Simulation summary

| formula | functional | remark | log10 of an upper bound on the high-pressure rate constant in s⁻¹ (200 °C) | log10 of an upper bound on the high-pressure rate constant in s⁻¹ (300 °C) | log10 of an upper bound on the high-pressure rate constant in s⁻¹ (400 °C) |
|---|---|---|---|---|---|
| gas-phase reaction Cr(CO)5(PF3) → Cr(CO)5 + PF3 | a collision-limit estimate on ωB97M(2)//PBE0-D3(BJ) | not checked against measurements | -2.3 | 1.3 | 3.8 |